Calculated properties

compound & symmetry & system & functional & remark & result \\
\hline
monoclinic SnGeSSe & Pm & (001) biaxial strain, ε = +2% & rev-vdW-DF2 & - & hole mass (harmonic mean over directions) 0.402 m_e; energy relative to the unstrained cell 4.417 meV/atom; mean in-plane stress, positive in tension 1.453 GPa \\
hexagonal zinc germanium dinitride & P-6m2 & - & r2SCAN+rVV10 & doubtful & density of states within about 0.2 eV of the Fermi level 0.314 states/eV per atom \\
orthorhombic WMoTiSi$_{3}$ & Amm2 & - & PBEsol & - & theoretical band gap 0.00 eV \\
orthorhombic Ta$_{2}$WTiSi$_{4}$ & Pmm2 & - & r2SCAN & - & density of states within about 0.2 eV of the Fermi level 0.409 states/eV per atom \\
PbZrN2 & P3m1 & - & HSE06 & - & theoretical band gap 1.60 eV \\
cubic ordered Cd$_{0.25}$Zn$_{0.75}$Se & P-43m & - & MACE-MPA-0+D3(BJ) (machine-learned potential) & - & volume 24.2 Å³ per atom \\
monoclinic Si$_{2}$GeN$_{4}$ & P2$_{1}$/m & [010] axis strained uniaxially by +1% & PBE+D3(BJ) & - & theoretical smallest direct gap 3.798 eV \\
rhombohedral GaBAsP & R3m & +1.5% strain along [1-100], no Poisson relaxation & rev-vdW-DF2 & without LO-TO splitting & highest zone-center phonon 694 cm⁻¹ \\